Computed values

Calculations on a primary P recoil in GaP [F-43m] (4-fold coordinated by Ga, 144 atoms in the cell, 0 K, knock-on direction ≈3° from [-1-1-1] and 3° from an outward bond vector, Ga atom 2.4 Å ahead and 0.1 Å off that line) with r2SCAN molecular dynamics (remark: not checked against measurements; the pseudopotentials are a few % off in the closest collision; from the kinematics of one head-on collision with a free atom) yield a minimum xenon ion kinetic energy to reach the recoil threshold for any stable defect of 22.2 eV and an electron beam energy threshold for any lasting displacement damage of 166 keV.
Calculations on an N atom (bonded to 1 Ge at 1.89 Å and 3 Ga at 1.91 to 1.98 Å; bonded to the added Ge; 1.6 Å into the GaN from the interface at the Ga face (0001) of GaN) at a Ga dangling bond (backed by three N) with Ge in place of the Ga (charge +1; spin moment 1 μB; 0.7 Å into the GaN from the interface at the Ga face (0001) of GaN) in a stack of polar-oriented GaN with SiO2 overlayers with HSE06 (remark: one small model of the interface) yield a q_IAO(N) in the ground state of -0.87 e.
Calculations on the reaction Al(dmae)2* + F* → Al vacancy + AlF(dmae)2(g) (dmae = 2-dimethylaminoethoxide) at a top Al atom (originally bonded to 3 F and 3 O) on fluorinated α-Al2O3(0001) with 10.2 F/nm² (restructured surface, 1.37 nm² supercell) with r2SCAN+rVV10 (remark: not checked against measurements; the surface has many rebuilt forms, and lower ones may exist) yield an etch product desorption energy of 6.48 eV.
With r2SCAN on r2SCAN+rVV10 geometries, we obtain for the reaction Si-O + H2 → Si-H + H-O of one molecule with one Si-O bond in normal-density amorphous SiO2 generated by bond switching (for one 1.62 Å Si–O bond chosen for its low-energy transition state, attacked Si coordinated by 4 O, leaving O by 2 Si, Si–O–Si angle 122°) (remark: not checked against measurements; the glass is a bond-switching model) an energy of the pre-reaction complex relative to the gas-phase molecule and the bare glass of -0.02 eV.